First-principles data

wurtzite GaN [P63mc], substitutional fluorine on the nitrogen site next to substitutional arsenic on the nitrogen site, lowest formation energy configuration for each q by DD-r2SCAN (remark: its two charges lie on unlike sites or axes; not checked against measurements) => transition level above valence band (+2/0) 2.44 eV, pressure coefficient of the transition level's height above the valence band (+2/0) -2 meV/GPa, pressure coefficient of the transition level's depth below the conduction band (+2/0) 40 meV/GPa
initially clean amorphous Al2O3 after adsorption of 7.2 HF/nm², in-plane supercell area: 1.11 nm2 by r2SCAN+rVV10 (remark: a rebuilt layer, which a real surface needn't reach; one patch of a glass that a learned potential made) => number of broken back bonds in the cell 6